baddeleyite-type HfO2, Os_{Hf}, spin-1 center in the 0 charge state, symmetry close to C1 | HSE06 | net spin on all the Hf atoms: 0.03 electrons | net spin on all the O atoms: 0.44 electrons | net spin on all the Os atoms: 1.53 electrons